r2SCAN meta-GGA predicts that Ga3TiSi2 (Pmma) has an energy of formation of -0.2 eV per atom.

r2SCAN meta-GGA predicts that Ni4Mn3Mg (P4/mmm) has an energy of formation of -0.3 eV per atom.

r2SCAN meta-GGA gives NiCo2Si (I-4m2) an energy of formation of -0.2 eV per atom.

r2SCAN meta-GGA gives ScCuS2 (P63/mmc) an energy of formation of -1.4 eV per atom.

r2SCAN meta-GGA gives Sr2Al2O5 (C2/c) an energy of formation of -3.2 eV per atom.

r2SCAN meta-GGA predicts that Al2BN3 (Pm) has an energy of formation of -1.3 eV per atom.

HSEsol predicts that RbLi3TiS4 (R3m) has an energy of formation of -1.5 eV per atom.

r2SCAN meta-GGA gives ZnAl2Se4 (zinc aluminum selenide) (I41/a) an energy of formation of -0.9 eV per atom.

r²SCAN+rVV10 predicts that Cr2Y2S5 (P21) has an energy of formation of -1.7 eV per atom.

r²SCAN+rVV10 predicts that Ru2SO6 (P-1) has an energy of formation of -1.2 eV per atom.

r2SCAN meta-GGA gives Ca3Ag4Au3 (I4/mmm) an energy of formation of -0.4 eV per atom.

r2SCAN meta-GGA gives WAg2Ba2Te5 (P-1) an energy of formation of -0.9 eV per atom.

r²SCAN+U gives CsMnO2 (I41/amd) an energy of formation of -1.8 eV per atom.

r2SCAN meta-GGA gives Y2Pt3Si (Pc) (no spin) an energy of formation of -1.3 eV per atom.

r2SCAN meta-GGA gives Sn2FeGe (P-3m1) an energy of formation of 0.0 eV per atom.

r2SCAN meta-GGA gives TaAu2F3 (C2/m) an energy of formation of -2.0 eV per atom.

r2SCAN meta-GGA predicts that HfMg4N4 (R-3m) has an energy of formation of -1.1 eV per atom.

r2SCAN meta-GGA gives Al2TaO5 (P21/c) an energy of formation of -3.0 eV per atom.

r²SCAN+rVV10 gives CoLa2Sb3 (P-1) an energy of formation of -1.0 eV per atom.

HSE06 hybrid DFT predicts that cubic gallium monoarsenide has an energy of formation of -0.5 eV per atom. In the lab, GaAs (F-43m) shows a formation enthalpy of -17 kcal/mol (298 K).

r²SCAN+rVV10 gives BiIn3Te6 (P1) an energy of formation of -0.4 eV per atom.

r2SCAN meta-GGA gives Er2LuC2 (C2/m) an energy of formation of -0.5 eV per atom.

r²SCAN+U predicts that TiHfAuO5 (Pmmn) has an energy of formation of -2.6 eV per atom.

r2SCAN meta-GGA gives bismuth iridate pyrochlore an energy of formation of -1.1 eV per atom.